Computed values

We ran DFT (r2SCAN) on hafnium interstitial in amorphous Si₃N₄ (charge 0, mean over cells' lowest sites) (remark: this method missed its lab check; a learned potential made the glass; the guest binds to a flaw of the glass in some cells) and found that its dNN of Hf is 2.03 Å.